Simulation summary

Task: estimate the DFT-r2SCAN result for trigonal Ba6 Cl2 O12 Ru3 (No. 164).
Answer: main component Vzz of the EFG tensor at Cl -0.41 ×10²¹ V/m², Cl quadrupolar asymmetry parameter ηQ 0.00, magnitude of CQ(Cl) 0.813 MHz and maximum chlorine nuclear quadrupole resonance (NQR) frequency 0.406 MHz